Calculated properties

Li2ThBr6 (P-31m) by rVV10 -> bulk modulus B0 17 GPa
Pd1 Sr1 (Cmcm, no. 63) by r2SCAN+D3(BJ) -> DOS within ~0.2 eV of EF 0.228 states/eV per atom, average vF 3.151 10⁵ m/s